Calculated properties

Within r²SCAN+rVV10, Ba5GeN2 (P2_1/m) is found to have a heat of formation of -0.6 eV/atom.
As2BaGe2 (P4_2mc) was studied in r²SCAN, where its shear modulus G equals 31 GPa and its Young modulus equals 78 GPa.
Within r²SCAN+rVV10, F4GaH (R3c) is found to have a mass density of 3.97 g/cm³, a ΔE vs. competing phases of 38 meV atom⁻¹ and a crystal binding energy relative to isolated atoms of 3.97 eV/atom.
Ru2AgP3 (ruthenium silver phosphide) (P2_1/m) (spin polarization neglected) was studied in r²SCAN+rVV10, where its mass density equals 7.54 g/cm³, its crystal binding energy relative to isolated atoms equals 5.02 eV/atom and its N(EF) equals 0.233 per eV per atom.
Rb2SrMn4P4 (Amm2) was studied in r²SCAN+rVV10, where its magnetization M equals 0.0 Bohr magnetons per atom.
NaGaH4 (sodium gallium hydride) (Cmcm) was studied in HSE06, where its calculated energy band gap equals 5.9 eV.
the Ti-Ru-Cu compound Ti4Ru3Cu3 (Pmma) was studied in r²SCAN, where its heat of formation equals -0.5 eV/atom.
Within r²SCAN, Zn3In2O4 (zinc indium oxide) (R-3m) is found to have a mass density of 6.81 g/cm³, a ΔE vs. competing phases of 232 meV atom⁻¹, a crystal binding energy relative to isolated atoms of 3.49 eV/atom and a N(EF) of 0.36 per eV per atom.
Within HSE06, double perovskite LiNd2O6Os is found to have a volume per atom of 12 Å^3/atom.
the Mn-Cu-Ga compound MnCu4Ga (P-3m1) was studied in r²SCAN, where its shear modulus G equals 49 GPa and its Young modulus equals 130 GPa.
Within r²SCAN+rVV10, MgRu3Sb3 (magnesium ruthenium antimonide) (Pm) is found to have a volume per atom of 18 Å^3/atom.
Within r²SCAN+U+rVV10, Ta2VO7 (Cc) (remark: the magnetic order is undecided) is found to have a magnetization M of 0.1 Bohr magnetons per atom.